Calculated properties

interstitial O near the SiO<sub>2</sub>/Si<sub>0.5</sub>Ge<sub>0.5</sub>(001) interface, with Si<sub>0.5</sub>Ge<sub>0.5</sub> strained to match Si, distance to interface 1 = 2.4 Å, in a-SiO<sub>2</sub>, CN(Si) = 2 at q = 0, CN(Si) = 2 at q = -2
functional: DFT-HSE06
remark: one site in one model; one charge is only metastable; the defect moves or rebonds away from this site; its depth differs with its charge; this method missed its lab check
trap energy E<sub>T</sub> − E<sub>V</sub> for the 0/-1 transition, with respect to the Si<sub>0.5</sub>Ge<sub>0.5</sub> valence band: -0.09 eV
trap depth below the Si<sub>0.5</sub>Ge<sub>0.5</sub> conduction band edge, 0/-1 transition: 0.83 eV
Fermi level above the amorphous SiO<sub>2</sub> VBM at which charge states 0 and -1 have equal formation energy: 4.26 eV
energy from the 0/-1 transition level up to the amorphous SiO<sub>2</sub> CBM: 3.21 eV